Calculated properties

- SrInP (P3m1): GGA-PBEsol (remark: doubtful) static relative permittivity 17.3
- Sc<sub>4</sub>S<sub>7</sub>O (Cm): r²SCAN static relative permittivity 15.4
- CaAl<sub>2</sub>TiO<sub>6</sub> (R-3): GGA-PBEsol static relative permittivity 17.3
- Ga<sub>2</sub>AlBAs<sub>4</sub> (I-42m): GGA-PBEsol (remark: doubtful) static relative permittivity 13.9